Computed values

Formula  Symmetry  Case  Functional  Remark  Result
MoSSe  -  nanosheet, uniaxial strain of +0.5% in the sheet plane, transverse to the shortest primitive vector  Stillinger-Weber (force field)  -  elastic strain energy 0.222 meV atom⁻¹; 2D uniaxial stress σ (positive in tension) 0.480 N/m
W₃MoSe₈  P6̄m2  pressurized to 2 GPa  PBE+D3(BJ)  -  reciprocal of the direction-averaged inverse hole effective mass 0.815 m_0
MgIn2O4  I4/mmm  on the lattice of MgLa2O4  DFT (PBEsol)  doubtful  DOS within ~0.2 eV of EF 0.074 states/eV per atom
Yb2Ti2O7  Fd-3m  +4.5% biaxial strain in the (001) plane  DFT (PBEsol)  -  lowest Γ-point phonon frequency excluding acoustic modes (imaginary reported as negative) -135.8 cm⁻¹; average ε∞ 6.132; directionally averaged long-wavelength refractive index 2.476; birefringence (ne − no) -0.055
TiTaNbC3  I4mm  +1.6% biaxial strain in the (001) plane  CHGNet 0.3.0 (machine-learned potential)  -  elastic strain energy 7.222 meV atom⁻¹; average in-plane stress (tensile positive) 6.572 GPa
SmCoSn₂  Cmcm  -  DFT (PBE)  -  ΔHf -0.46 eV/atom
TiSi₂O₆  C2  +1.5% biaxial (001) strain at constant perpendicular cell length  PW91  -  computed minimum vertical band gap 4.109 eV
YCd₃  Fm3̄m  pressurized to 2 GPa  optB88-vdW  -  DOS within ~0.2 eV of EF 0.339 states/eV per atom; ⟨vF⟩ 8.130 10⁵ m/s
ceria (cerium dioxide)  Fm3̄m  under uniaxial strain of +4.5% in the [111] direction, other dimensions fixed  PBE+D3  -  elastic strain energy 18.20 meV atom⁻¹; uniaxial tensile stress (negative in compression) 8.963 GPa
α-molybdenum(VI) oxide  Pnma  -  PET-OMAD-S (machine-learned potential)  doubtful: it includes the strain energy of another functional's geometry  total energy with respect to the P21/c structure 43.12 meV atom⁻¹
WMoO₆  P2₁  -  DFT (PBEsol)  -  V/N 13.9 Å3/atom
CeIr2Ga2  I4/mmm  -  DFT-LDA  doubtful: it includes the strain energy of another functional's geometry  ΔHf -0.62 eV/atom